CdMgSTe (Cm, monoclinic)
functional: hybrid DFT (HSE06)
theoretical VBM–CBM gap: 2.07 eV

GaInPSb (Pmm2, orthorhombic)
functional: SCAN0
theoretical VBM–CBM gap: 1.39 eV

As6Ga5In2Sb (R3m, rhombohedral)
functional: vdW-DF2
theoretical VBM–CBM gap: 0.00 eV

InGa3P3Sb (P3m1), at 3 GPa
functional: PBEsol+D3(BJ)
theoretical VBM–CBM gap: 0.00 eV